Calculated properties

Crystal & Symmetry & System & Theory & Result \\
\hline
InGaAl2N4 & P-42c & O substituting for N, 1 in 16 & hybrid DFT (HSE06) & theoretical widest band gap in the vicinity of the Fermi level 2.791 eV; theoretical HOMO-LUMO gap 0.000 eV \\
triclinic K2LiBO3 & P1, #1 & N_O (site 3 of 3), 1 out of 18 & AK13 & total spin moment ms of the cell 0.999 Bohr magnetons; maximum site-projected spin moment 0.576 Bohr magnetons \\